{"compound": "a Si vacancy near the interface of SiO2 on 4H-SiC(1-100)", "system": "5.6 Å into the 4H-SiC from interface 2, at a site bonded to 4 C", "method": "HSE06", "remark": "one site in one model", "net spin moment of the cell at charge -3 [μB]": 1, "shortest C-C distance across the vacancy in charge state -3 [angstrom]": 3.30, "peak single-atom spin from Hirshfeld population analysis, on C, in the -3 charge state [μB]": 0.56}
{"compound": "O_i near the amorphous-Al₂O₃/β-Ga₂O₃(-201) heterointerface", "system": "4.2 Å into the β-Ga2O3 from interface 1, bonded to 2 O at charge +2, bonded to 3 Ga at charge -2", "method": "HSE06", "remark": "one site in one model", "net spin moment of the cell at charge -2 [μB]": 0.00, "shortest interatomic distance from the O atom to a bonded neighbour, Ga, charge state -2 [angstrom]": 1.925, "IAO charge of the O atom, charge state -2 [e]": -0.81}
{"compound": "interstitial H near the interface of HfO2 on GaAs(110)", "system": "6.2 Å into the GaAs from interface 2, the lower (110) face of GaAs against HfO2, bonded to 1 As + 1 Ga at charge +1, bonded to 1 Ga at charge -1", "method": "HSE06", "remark": "one site in one model", "net spin moment of the cell at charge 0 [μB]": 1, "shortest interatomic distance from the H atom to a bonded neighbour, Ga, charge state 0 [angstrom]": 1.668, "IAO charge of the H atom, charge state 0 [e]": -0.07, "peak single-atom spin from Hirshfeld population analysis, on As, in the 0 charge state [μB]": 0.35}
{"compound": "N on O's site with added H near the interface of amorphous SiO₂ on amorphous InGaZnO₄ (model 2)", "system": "6.4 Å into the a-InGaZnO₄ from interface 1", "method": "HSE06", "remark": "one site in one model", "net spin moment of the cell at charge +1 [μB]": 1, "peak single-atom spin from Hirshfeld population analysis, on N, in the +1 charge state [μB]": 0.72}
{"compound": "O vacancy near the interface between amorphous SiO₂ and monolayer MoS₂, SiO₂ on top", "system": "5.5 Å from interface 2 in a-SiO₂, coordinated by 2 Si", "method": "HSE06+D3(BJ)", "remark": "one site in one model", "net spin moment of the cell at charge +2 [μB]": 0.00, "shortest Si-Si distance across the vacancy in charge state +2 [angstrom]": 3.87}
{"compound": "lone F atom on freestanding monolayer h-BN hosting a 21.8° tilt boundary of 5–7 rings with homonuclear B–B bonds", "system": "final site on arrival from the upper side of the relaxed defect, whose faces are inequivalent", "method": "HSE06-D3(BJ) on r2SCAN+rVV10 geometries", "M_tot (spin) [μB]": 1}
{"compound": "interstitial H at the interface between SiO₂ and Si₀.₇₅Ge₀.₂₅(110) strained to the Si lattice", "system": "Si₀.₇₅Ge₀.₂₅, 9.5 Å from interface 2, bonding to Si: 2 at charge +1, 1 at charge -1", "method": "HSE06", "remark": "one site in one model", "net spin moment of the cell at charge 0 [μB]": 1, "shortest interatomic distance from the H atom to a bonded neighbour, Si, charge state 0 [angstrom]": 1.615, "IAO charge of the H atom, charge state 0 [e]": -0.11, "peak single-atom spin from Hirshfeld population analysis, on Si, in the 0 charge state [μB]": 0.22}
{"compound": "Si dangling bond with N_3 back-bonding and an added H, near the Si₃N₄/GaN interface on the polar faces", "system": "Si₃N₄/GaN interface #2 (N-polar, (000-1)), 1.0 Å on the amorphous Si₃N₄ side", "method": "HSE06", "remark": "one site in one model", "net spin moment of the cell at charge 0 [μB]": 0.00}
{"compound": "oxygen vacancy with an added hydrogen atom near the interface of orthorhombic Hf₀.₅Zr₀.₅O₂(100) deposited on amorphous SiO₂", "system": "in o-Hf₀.₅Zr₀.₅O₂, 0.3 Å away from interface 2", "method": "HSE06", "remark": "one site in one model; the passivant doesn't stay bonded at the defect; its depth differs with its charge", "net spin moment of the cell at charge +3 [μB]": 0.00, "shortest interatomic distance from the H atom to a bonded neighbour, O, charge state +3 [angstrom]": 0.972, "IAO charge of the H atom, charge state +3 [e]": 0.46}
{"compound": "an N vacancy with added H near the interface of SiO2 on the polar faces of Al0.25Ga0.75N", "system": "1.3 Å into the Al0.25Ga0.75N from interface 1, the metal face, (0001), of Al0.25Ga0.75N against SiO2", "method": "HSE06", "remark": "one site in one model; the passivant doesn't stay bonded at the defect; the defect moves or rebonds away from this site; its depth differs with its charge", "net spin moment of the cell at charge +4 [μB]": 0.00, "shortest interatomic distance from the H atom to a bonded neighbour, O, charge state +4 [angstrom]": 0.980, "IAO charge of the H atom, charge state +4 [e]": 0.42}
{"compound": "one N atom on freestanding graphene with a single-ring hole passivated by 6 H atoms, one on each rim atom", "system": "activated complex for permeation", "method": "RPBE-D3(0) on r2SCAN+rVV10 geometries", "remark": "bonds of the sheet break open", "M_tot (spin) [μB]": 0.95}
{"compound": "oxygen vacancy near the interface between HfO₂ and In-terminated InP(001)", "system": "0.3 Å into the amorphous HfO2 from interface 1, the upper cation-terminated (001) face of InP against HfO2, at a site bonded to 1 Hf + 2 In", "method": "HSE06", "remark": "one site in one model", "net spin moment of the cell at charge +2 [μB]": 0.00, "shortest Hf-In distance across the vacancy in charge state +2 [angstrom]": 3.36}
{"compound": "atomic Ag incorporated interstitially in silicon-rich a-SiN:H ([H] = 13 at.%)", "system": "q = +1, average of the lowest-energy sites of the cells", "method": "r2SCAN", "remark": "the glass is a bond-switching model", "total spin moment of the cell [μB]": 0.0}
{"compound": "interstitial C atom close to the interface between Al₂O₃ and 4H-SiC(0001)", "system": "1.7 Å into the 4H-SiC from interface 2, the C face, (000-1), of 4H-SiC against Al2O3, bonded to 2 C at charge +2, bonded to 2 C + 1 Si at charge -2", "method": "HSE06", "remark": "one site in one model; the defect moves or rebonds away from this site", "net spin moment of the cell at charge 0 [μB]": 0.00, "nearest-neighbor distance of the C atom, to C, charge state 0 [angstrom]": 1.464, "IAO charge of the C atom, charge state 0 [e]": -0.11}
{"compound": "F on Sb's site in free-standing monolayer antimonene (buckled honeycomb)", "method": "HSE06", "remark": "the same atoms are lower as another defect; such sites, shapes and spins missed their lab check", "M_tot (spin only, q = -1) [μB]": 1, "nearest-neighbor F–Sb distance in charge state -1 [angstrom]": 1.95, "net Bader charge of F in the -1 charge state [e]": -0.77}
{"compound": "an O vacancy with added N near the interface of amorphous Al2O3 on amorphous InGaZnO4", "system": "1.6 Å into the amorphous InGaZnO4 from interface 2", "method": "HSE06", "remark": "one site in one model", "net spin moment of the cell at charge +5 [μB]": 0.00, "shortest interatomic distance from the N atom to a bonded neighbour, O, charge state +5 [angstrom]": 1.218, "IAO charge of the N atom, charge state +5 [e]": 0.21}
{"compound": "Ga dangling bond with N_3 back-bonding and an added F, near the Si₃N₄/Al₀.₂₅Ga₀.₇₅N interface on the polar faces", "system": "within Al₀.₂₅Ga₀.₇₅N at 0.6 Å from interface 1, formed by Si₃N₄ and the metal-polar (0001) surface of Al₀.₂₅Ga₀.₇₅N", "method": "HSE06", "remark": "one site in one model; the passivant also bonds to other atoms", "net spin moment of the cell at charge 0 [μB]": 0.00, "shortest interatomic distance from the F atom to a bonded neighbour, Si, charge state 0 [angstrom]": 1.828, "IAO charge of the F atom, charge state 0 [e]": -0.48}
{"compound": "As-for-Ge substitution at the (Ge2O)≡Ge• dangling-bond site near GeO₂ on Ge(001)", "system": "located in Ge, interface 1 at a distance of 0.8 Å", "method": "HSE06", "remark": "one site in one model", "net spin moment of the cell at charge 0 [μB]": 0.00, "shortest interatomic distance from the As atom to a bonded neighbour, O, charge state 0 [angstrom]": 1.758, "IAO charge of the As atom, charge state 0 [e]": 0.57}
{"compound": "near-interface H_i at the GaAs(001)/pseudomorphic Al₀.₂₅Ga₀.₇₅As interface", "system": "0.1 Å deep in GaAs (interface 1), coordination 1 As + 1 Ga in charge state +1, 1 Ga in charge state -1", "method": "HSE06", "remark": "one site in one model", "net spin moment of the cell at charge -1 [μB]": 0.00, "shortest interatomic distance from the H atom to a bonded neighbour, Ga, charge state -1 [angstrom]": 1.667, "IAO charge of the H atom, charge state -1 [e]": -0.19}
{"compound": "Ge vacancy near the interface of HfO₂/SiO₂ on Si₀.₇₅Ge₀.₂₅(001) pseudomorphically strained to Si", "system": "4.5 Å deep in Si₀.₇₅Ge₀.₂₅, measured from interface 4 (lower (001) face of Si₀.₇₅Ge₀.₂₅ against SiO₂), 1 Ge + 3 Si neighbours", "method": "HSE06", "remark": "one site in one model", "net spin moment of the cell at charge +1 [μB]": 1, "shortest Si-Ge distance across the vacancy in charge state +1 [angstrom]": 2.87, "peak single-atom spin from Hirshfeld population analysis, on Si, in the +1 charge state [μB]": 0.47}
{"compound": "Al on Ga's site with added H near the interface of amorphous SiO2 on β-Ga2O3(-201)", "system": "at a depth of 2.5 Å inside the β-Ga₂O₃, measured from interface 1", "method": "HSE06", "remark": "one site in one model", "net spin moment of the cell at charge +1 [μB]": 0.00}
{"compound": "N_O centre near the interface of Al₂O₃-capped Al₀.₂₅Ga₀.₇₅N(0001)", "system": "a-Al₂O₃/Al₀.₂₅Ga₀.₇₅N(0001) (Ga face) interface 1, site in the a-Al₂O₃ 1.0 Å from the interface, 2 Al + 1 Ga neighbours", "method": "HSE06", "remark": "one site in one model", "net spin moment of the cell at charge +3 [μB]": 2, "shortest interatomic distance from the N atom to a bonded neighbour, O, charge state +3 [angstrom]": 1.232, "IAO charge of the N atom, charge state +3 [e]": -0.11, "peak single-atom spin from Hirshfeld population analysis, on N, in the +3 charge state [μB]": 1.02}
{"compound": "one N atom on a free-standing h-BN sheet one atomic layer thick with a hole made by removing one six-membered ring, its 6 edge atoms each bearing a single H", "system": "at its deepest site", "method": "r2SCAN+rVV10", "remark": "a lower state that displaces an atom of the sheet isn't counted", "M_tot (spin) [μB]": 1}
{"compound": "single Cl atom on free-standing 1L h-BN with a single B vacancy rimmed by 3 substitutional O atoms", "system": "activated complex for permeation", "method": "r2SCAN+rVV10", "remark": "bonds of the sheet break open", "M_tot (spin) [μB]": 1}